Crystal; Space group; System; Functional; Remark; Result
amorphous In-Ga-Zn oxide (In:Ga:Zn = 3:2:1); -; O atom (of those within 4 Å) whose 1s level changes most at an O vacancy holding two H (charge 0); LAK ΔSCF on r2SCAN geometries; "not checked against measurements; a learned potential made the glass; some sites include a lasting rearrangement of the glass"; "site-averaged O 1s CLS (8 sites, site BE minus mean O BE in the defect-free film) -0.09 eV; O 1s chemical shift with respect to the average O 1s binding energy in the defect-free film, lowest of 8 sites -0.91 eV; O 1s core-level shift (CLS) from the mean O 1s BE of the defect-free film, maximum across 8 sites 1.03 eV; 1-standard-deviation spread of the O 1s XPS chemical shift over 8 sites 0.62 eV"
Mg segregant at the Ti-terminated Ru(0001)/TiN(111) coincidence interface; -; one solute atom per 1.01 nm², with TiN strained 0.3% and 0.3% to fit a 16:13 surface-cell match at 13.9° rotation; PBEsol; "the same calculation in r2SCAN missed its lab check; an idealized interface, with no sites tried inside the TiN; the conductor would break within itself first"; free-surface minus interface segregation energy per solute atom (Rice-Wang, negative = embrittling), with the solute on the Ru fracture surface -1.53 eV
monoclinic ZrO2; P21/c; Cr on Zr's site, charge -2, spin 2, about C1 symmetry, nucleus: O with 3 Zr at 2.06 to 2.15 Å, 3.32 Å from the atom with the most spin; DD-PBE0 on HSE06 geometries; -; "isotropic hyperfine parameter a for ¹⁷O -1.15 MHz; anisotropic ¹⁷O hyperfine coupling constant b (A∥ = a + 2b) -0.52 MHz; ¹⁷O nuclear quadrupole coupling e²Qq/h -0.62 MHz; Voronoi atomic spin population ρ 0.014 electrons"
clean GaAs (110); -; "reaction AsH2C(CH3)3(g) → AsHC(CH3)3* + H* (dissociative adsorption; AsHC(CH3)3 goes to the Ga atom and H to the As atom) at two bonded surface atoms (bare Ga and bare As), 1.35 nm² slab cell"; RPBE//r2SCAN+rVV10; r2SCAN+rVV10 missed its lab check on barriers; "Ea from the adsorbed state 1.17 eV; transition-state energy relative to the separated reactants 1.10 eV; activation energy of the reverse reaction 0.97 eV"
amorphous In-Zn mixed oxide with a molar In-to-Zn ratio of 1:5; -; "Zn atom (neighbours O at 1.87, 1.92, 2.11 and 2.17 Å; nearest metal Zn at 3.07 Å; 2.75 Å from the defect) at interstitial H (charge +1; as a hydroxyl; nearest metals Zn at 2.3 Å, Zn at 2.4 Å, Zn at 2.8 Å, Zn at 2.8 Å and Zn at 2.8 Å)"; LAK on r2SCAN geometries; "such values missed their lab check; a learned potential made the glass; the sign means little, as η is near 1"; "⁶⁷Zn NQCC (C_Q) -41.1 MHz; quadrupolar asymmetry parameter ηQ 0.93"
glassy InGaZnO4; -; one Ne atom, at one cell's bottleneck, in a ring of 1 Ga, 1 In, 2 Zn and 4 O atoms, centred 1.48 Å from the nearest atom of the undisturbed glass, closest contact Ne to O 2.21 Å, at the transition state; r2SCAN+rVV10; "a learned potential made the glass; bonds of the glass change"; "q_Bader(Ne) -0.06 e; maximum displacement d_max of any glass atom 2.23 Å; energy cost of deforming the glass 1.47 eV; deformation energy E_def remaining after guest removal 0.98 eV"
Si–Ge bond cleavage in SiH2(OH)-Ge(SiH3)3 (a cluster model of SiGe) by F⁻ in aqueous solution; -; 3 additional explicit H₂O, etchant at 1 mol L⁻¹, associative reaction path; ωB97M-V/SMD//B3LYP-D4; "this method missed its lab check; the change with temperature is unreliable; ωB97M-V's barriers for Ge and SiGe are far above those from measured etch rates"; "activation free energy at 80 °C (largest rise from the reactants or any earlier minimum) 44.1 kJ/mol; log10 of the per-bond transition state theory rate in s⁻¹ at 80 °C in 1 M etchant 6.3"
Ti2N (titanium nitride); P42/mnm; vanadium diffusing by the vacancy mechanism, substitutional on the Ti site, paired with V_Ti; RPBE on r2SCAN geometries; the same calculation in r2SCAN missed its lab check; Q at fixed vacancy concentration 2.54 eV
antipolar Pbca phase of Hf0.5Zr0.5O2 with 12.5% Ti substitution on the cation sublattice; -; epitaxial constraint: polar phase (111), biaxial strain -2%, orientation of lowest energy for this phase, 1 SQS, Hf14Zr14Ti4O64; r2SCAN+rVV10; -; "volume per cation site 31.94 Å3; average in-plane stress (positive = tensile, negative = compressive) -7.4 GPa"
wurtzite AlN; P63mc; point defect Be_Al, charge 0, spin 1/2, about C3v symmetry, nucleus: Be with 3 N at 1.72 Å, part of the defect, 2.57 Å from the atom with the most spin; HSE06; -; "smallest-magnitude principal ⁹Be hyperfine value 0.12 MHz; ⁹Be hyperfine eigenvalue with the intermediate magnitude 1.89 MHz; ⁹Be hyperfine tensor principal value of greatest absolute size 1.89 MHz"
bare Si(100), with buckled dimers (p(2×2)); -; Si atom (bonded to 2 H and 2 N, and to Si of the surface) of intact adsorbed SiH2(NEt2)2, coverage 0.42 per nm²; PBEsol ΔSCF on r2SCAN+rVV10 geometries; "its lab check passed, but had no case like this; partly dissociated, with a bond stretched by over 18%; at best metastable, as a reacted form is lower"; "Si 2p3/2 BE (vs. E_vac of the adsorbate-free surface, one-point calibration to experiment) 105.34 eV; XPS chemical shift of Si 2p3/2 from the substrate component 1.00 eV"
Ge; Fd-3m; Mn substituting for Ge at the 90° Shockley partial, Burgers vector 1/6⟨112⟩, line along ⟨110⟩, glide plane (111), core structure: glide set, with the single-period reconstruction, one defect per 16.1 Å of line; dielectric-dependent r2SCAN hybrid on r2SCAN geometries; "the same calculation in r2SCAN missed its lab check in Si; the clean core has a lower form, which was corrected for; an electronic state is unsure"; dislocation binding energy with the Fermi level at the middle of the band gap, positive if attractive, defect charge -2 in the bulk and -1 at the dislocation core 1.17 eV